First-principles data

When O6 Sr2 Ti1 Zr1 [Amm2] is calculated with TPSS (remark: doubtful), the formation energy is -3.3 eV per atom. When Pb1 S1 Se1 Zn1 [Pmm2] is calculated with DFT-LDA (remark: doubtful: it includes the strain energy of another functional's geometry), the formation energy is -0.4 eV per atom. We ran RPBE on Ag2GaAlO4 [C2/m] and found that its formation energy is -1.4 eV per atom. When B4 Mn1 Pr1 [Pbam] is calculated with DFT (PBE), the formation energy is -0.5 eV per atom. When Mo1 S5 Se3 Ta3 [Cm] is calculated with DFT (PBE) (remark: doubtful: it includes the strain energy of another functional's geometry), the formation energy is -0.9 eV per atom. We ran SevenNet-0 (machine-learned potential) on CoAu2Cu [C2/m] and found that its formation energy is 0.2 eV per atom. We ran SevenNet-l3i5+D3(BJ) (machine-learned potential) on MgSn5O6 [Cm] and found that its formation energy is -1.5 eV per atom. When Mg2CoVO6 [P21/m] is calculated with PBE+U, the formation energy is -2.3 eV per atom. In the lab, YH3O3 (P63/m) shows a formation enthalpy of -1413 kJ/mol (298 K). When hexagonal YH3O3 [P63/m] is calculated with DFT (PBE), the formation energy is -2.0 eV per atom. We ran rev-vdW-DF2 on Mo1 S4 V1 [P-6m2] and found that its formation energy is -1.0 eV per atom. We ran DFT (PBE) on a 2D form of In1 Sb1 Se2 Te1 and found that its formation energy is -0.3 eV per atom. When In5 N7 Y2 [R-3m] is calculated with DFT-LDA, the formation energy is -0.6 eV per atom. We ran MACE-MPA-0 (machine-learned potential) on NiPS3 [C2/m] (remark: doubtful: it includes the strain energy of another functional's geometry) and found that its formation energy is -0.2 eV per atom. When SiC (P63mc) is measured, the formation enthalpy is -65.2 kJ/mol (6H, 298 K). We ran DFT (PBE) on 6H-SiC [P63mc] (started as P63mc) (remark: doubtful: it includes the strain energy of another functional's geometry) and found that its formation energy is -0.2 eV per atom. We ran PBEsol+D3 on PbCdI4 [P3m1] and found that its formation energy is -1.0 eV per atom. When Hf2 N5 Nb1 Ti2 [Imm2] is calculated with DFT (PBEsol), the formation energy is -1.7 eV per atom.